formula	system	method	remark	lowest thermodynamically stable charge state [e]
2H-MoS2	lanthanum-for-molybdenum substitution	hybrid DFT (HSE06)	a charge may not be stable; not checked against measurements	-3